- TiNiAl2 (Cmcm), (001) surface, 12.5 Å film: PBEsol work function Φ 4.07 eV
- MnCu2Ga (110) surface (Fm-3m), 8.3 Å thin film: r2SCAN work function Φ 4.55 eV
- V4InAlC2 (11-20) surface (P-6m2), 7.3 Å thin film: r2SCAN work function Φ 3.88 eV
- Sr3Rh4Zn2, thin film exposing the (001) face, thickness t ≈ 8 Å (ordered-cell indices), Pt substitution at the outermost Rh sites: WC+SOC work function Φ 2.84 eV
- TiTaSn, thin film exposing the (001) face, approximately 7 Å thick: HSE06 work function Φ 4.17 eV
- IrPdSi2 (010) surface (Pmc21), 12.1 Å thin film: optB88-vdW work function Φ 4.40 eV
- ScZr2Ni2 (P4/mbm), (100) surface, 14.5 Å film: PBEsol work function Φ 3.85 eV
- MnPt2Al (110) surface (P4/mmm), 16.1 Å thin film: PBEsol (remark: not the ground state) work function Φ 4.76 eV
- CaRuB (P4/nmm), (101) surface, 10.6 Å film: PBEsol work function Φ 3.91 eV
- KBaBi, thin film exposing the (11-20) face, approximately 12 Å thick: EV93 work function Φ 2.25 eV
- IrPt8 (001) surface (I4/mmm), 5.8 Å thin film: HSE06 work function Φ 5.76 eV
- MgGa2Al2 (100) surface (I4/mmm), 6.2 Å thin film: HSE06 (remark: doubtful) work function Φ 4.44 eV